Simulation summary

InNaI2O6 (Pc) (cell parameters taken from NaLiI2O6) was studied in HSE06, where its calculated band-gap energy equals 1.71 eV.
Within PET-MAD-S 1.6 (machine-learned potential), PbAlS2F (P4/mmm) (remark: without LO-TO splitting) is found to have a highest-frequency Γ mode without LO–TO splitting of 435 cm⁻¹.
ZrSi3O8 (Pmmm) was studied in PBEsol, where its crystal density equals 4.565 g/cm³, its mean NN distance equals 1.809 Å, its a-axis lattice constant equals 2.807 Å, its b-axis lattice constant equals 6.243 Å, its unit cell dimension c equals 6.298 Å and its mean bond length between the Si site and its 6 nearest neighbours equals 1.838 Å.
Within PBEsol, SnC2SiO8 (Immm) is found to have a V/N of 9.1 Å3/atom.
Within PET-OMAD-S+D3(BJ) (machine-learned potential), GeSSe (P3m1) is found to have an elastic stiffness c44 of 13.50 GPa.
Within PBE, ScBAs2 (Amm2) (remark: doubtful: it includes the strain energy of another functional's geometry) is found to have a formation energy from the elements of -0.20 eV/atom.
TiSiO4 (Cmmm) (+1.5% biaxial strain in the (010) plane) was studied in rigid-ion Morse (force field), where its lowest q = 0 optical phonon frequency ν_opt (minus sign if imaginary) equals -113.2 cm⁻¹.
Within PBE+D3, ZnSiO3 (R32) (-3% uniaxial strain along [0001], other dimensions held) is found to have a calculated smallest direct gap of 3.909 eV.
Within r2SCAN, Mo2AlCuO8 (P2) is found to have a hole effective mass m_h* harmonically averaged over directions of 1.580 m0.
Li3PSeS3 (Cm) was studied in HSE06, where its calculated band-gap energy equals 3.57 eV.
Sn2CuAg5 (Pm) (ε_[100] = -1%, uniaxial) was studied in PBEsol, where its V/N equals 17.4 Å3/atom.
Within LAK, Fe2BaPAs (I4mm) (ε_[110] = +3.6%, uniaxial) is found to have a DOS near E_F (about ±0.2 eV) of 0.555 states/eV per atom.